{"formula": "Ni5Pt", "sg": "P4/mmm", "case": "lattice parameters set to CoNi5 values", "xc": "MACE-MPA-0 (machine-learned potential)", "lowest Γ-point phonon frequency excluding acoustic modes (imaginary reported as negative) [1/cm]": 91.93}
{"formula": "WPd3", "sg": "I4/mmm", "xc": "DFT-r2SCAN", "lowest Γ-point phonon frequency excluding acoustic modes (imaginary reported as negative) [1/cm]": 118.4}
{"formula": "Au5Pt", "sg": "C2/m", "case": "at a pressure of 4 GPa", "xc": "PET-MAD-S 1.6 (machine-learned potential)", "lowest Γ-point phonon frequency excluding acoustic modes (imaginary reported as negative) [1/cm]": 59.84}
{"formula": "TbSBr", "sg": "P4/nmm", "xc": "SevenNet-0 (machine-learned potential)", "lowest Γ-point phonon frequency excluding acoustic modes (imaginary reported as negative) [1/cm]": -44.11}
{"formula": "K2RbScI6", "sg": "R3", "xc": "DFT-PBEsol", "lowest Γ-point phonon frequency excluding acoustic modes (imaginary reported as negative) [1/cm]": 27.65}
{"formula": "W2Pd2TiHf", "sg": "Imm2", "case": "[010] axis strained by +2.25%, remaining dimensions unchanged", "xc": "DFT-PBEsol", "lowest Γ-point phonon frequency excluding acoustic modes (imaginary reported as negative) [1/cm]": -35.53}
{"formula": "Sn3S4Se2", "sg": "C2/m", "xc": "r2SCAN+D3(BJ)", "lowest Γ-point phonon frequency excluding acoustic modes (imaginary reported as negative) [1/cm]": 52.20}
{"formula": "Na2InBiIBr5", "sg": "P1", "xc": "PET-OMat-S (machine-learned potential)", "lowest Γ-point phonon frequency excluding acoustic modes (imaginary reported as negative) [1/cm]": 30.98}
{"formula": "RhNb3", "sg": "Pm-3n", "case": "uniaxial strain ε = +0.5% along [110]", "xc": "DFT-r2SCAN", "lowest Γ-point phonon frequency excluding acoustic modes (imaginary reported as negative) [1/cm]": 108.5}
{"formula": "ZrC", "sg": "P6/mmm", "xc": "DFT-r2SCAN", "lowest Γ-point phonon frequency excluding acoustic modes (imaginary reported as negative) [1/cm]": 127.3}
{"formula": "ZnCd4STe4", "sg": "R3m", "case": "biaxially strained by -0.5% in the (11-20) plane", "xc": "DFT-r2SCAN", "lowest Γ-point phonon frequency excluding acoustic modes (imaginary reported as negative) [1/cm]": 21.66}
{"formula": "AgCuGa2O4", "sg": "P-6m2", "case": "-3.6% biaxial strain in the (0001) plane", "xc": "DFT-r2SCAN", "lowest Γ-point phonon frequency excluding acoustic modes (imaginary reported as negative) [1/cm]": 43.84}
{"formula": "InZnAuSc", "sg": "F-43m", "xc": "PET-OMAD-S (machine-learned potential)", "lowest Γ-point phonon frequency excluding acoustic modes (imaginary reported as negative) [1/cm]": 96.37}
{"formula": "BiAuAs", "sg": "P3m1", "xc": "SevenNet-l3i5 (machine-learned potential)", "lowest Γ-point phonon frequency excluding acoustic modes (imaginary reported as negative) [1/cm]": 32.09}
{"formula": "Ag2AsS3", "sg": "Imm2", "case": "biaxially strained by -4.5% in the (100) plane", "xc": "DFT-r2SCAN", "lowest Γ-point phonon frequency excluding acoustic modes (imaginary reported as negative) [1/cm]": 41.18}
{"formula": "In2AgZn", "sg": "P4mm", "xc": "DFT-PBEsol", "lowest Γ-point phonon frequency excluding acoustic modes (imaginary reported as negative) [1/cm]": 25.43}
{"formula": "GaB2P3", "sg": "P3m1", "case": "biaxially strained by -1.6% in the (0001) plane", "xc": "DFT-PBEsol", "lowest Γ-point phonon frequency excluding acoustic modes (imaginary reported as negative) [1/cm]": 102.5}
{"formula": "Co3Hf", "sg": "Pm-3m", "case": "lattice parameters set to HfIr3 values", "xc": "PET-OMat-S (machine-learned potential)", "lowest Γ-point phonon frequency excluding acoustic modes (imaginary reported as negative) [1/cm]": 28.32}
{"formula": "Hf4SnO9", "sg": "C2", "xc": "DFT-PBEsol", "lowest Γ-point phonon frequency excluding acoustic modes (imaginary reported as negative) [1/cm]": -35.91, "average ε_∞": 4.199, "long-wavelength index of refraction (isotropic average)": 2.049}
{"formula": "Ga3In3Lu2N8", "sg": "P3m1", "xc": "DFT-r2SCAN", "lowest Γ-point phonon frequency excluding acoustic modes (imaginary reported as negative) [1/cm]": 33.10}
{"formula": "HfRhIrSn", "sg": "F-43m", "xc": "DFT-PBEsol", "lowest Γ-point phonon frequency excluding acoustic modes (imaginary reported as negative) [1/cm]": 59.62}
{"formula": "MnP-type WP", "case": "biaxially strained by -2% in the (010) plane", "xc": "DFT-PBEsol", "lowest Γ-point phonon frequency excluding acoustic modes (imaginary reported as negative) [1/cm]": 133.8}
{"formula": "CuAuCa", "sg": "Imm2", "xc": "HSE03", "lowest Γ-point phonon frequency excluding acoustic modes (imaginary reported as negative) [1/cm]": 58.57}
{"formula": "SnCu4Mg", "sg": "F-43m", "xc": "DFT (LDA)", "lowest Γ-point phonon frequency excluding acoustic modes (imaginary reported as negative) [1/cm]": 81.75}
{"formula": "Lu2NiZn", "sg": "Amm2", "xc": "DFT-PBEsol", "lowest Γ-point phonon frequency excluding acoustic modes (imaginary reported as negative) [1/cm]": 82.24}
{"formula": "CdZn2MgTe4", "sg": "Pm", "xc": "DFT-PBEsol", "lowest Γ-point phonon frequency excluding acoustic modes (imaginary reported as negative) [1/cm]": 35.95}
{"formula": "GaIn3P3As", "sg": "Amm2", "xc": "DFT-r2SCAN", "lowest Γ-point phonon frequency excluding acoustic modes (imaginary reported as negative) [1/cm]": 54.71}
{"formula": "Pt3BaB2", "sg": "P6/mmm", "xc": "DFT-PBEsol", "lowest Γ-point phonon frequency excluding acoustic modes (imaginary reported as negative) [1/cm]": -57.97}
{"formula": "Zn4Hg2TeSSe4", "sg": "C2", "case": "shear strain of +2.4% between the [100] and [010] directions", "xc": "DFT-PBEsol", "lowest Γ-point phonon frequency excluding acoustic modes (imaginary reported as negative) [1/cm]": 23.16}
{"formula": "wurtzite MgTe", "case": "+1.5% (0001) biaxial strain, out-of-plane dimension fixed", "xc": "DFT-r2SCAN", "lowest Γ-point phonon frequency excluding acoustic modes (imaginary reported as negative) [1/cm]": 43.97}
{"formula": "Al2GaN2P", "sg": "Cm", "case": "biaxially strained by -1.2% in the (100) plane", "xc": "DFT-r2SCAN", "lowest Γ-point phonon frequency excluding acoustic modes (imaginary reported as negative) [1/cm]": 169.3}
{"formula": "RuLa2Ca", "sg": "P4/mmm", "xc": "PET-OMat-S (machine-learned potential)", "lowest Γ-point phonon frequency excluding acoustic modes (imaginary reported as negative) [1/cm]": 43.99}